Calculated properties

Crystal & System & Functional & Remark & Result \\
\hline
an O vacancy with added N near the interface of amorphous HfO2 on amorphous InGa3Zn2O8 & 0.2 Å into the amorphous HfO2 from interface 1 & HISS & one site in one model; one charge is only metastable; the glass itself may hold the carrier; includes a wider rearrangement of the stack; its depth differs with its charge; the same calculation in HSE06 missed its lab check & +2/+1 CTL referenced to the VBM of amorphous InGa3Zn2O8 4.04 eV \\
near-interfacial V_O in an amorphous Al2O3/InGa3Zn2O8 bilayer, both layers amorphous & 1.2 angstroms inside the Al2O3 (amorphous) from interface 1 & HISS & one site in one model; a metastable level in HSE06; includes a wider rearrangement of the stack; the same calculation in HSE06 missed its lab check & +1/0 CTL referenced to the VBM of amorphous InGa3Zn2O8 3.27 eV \\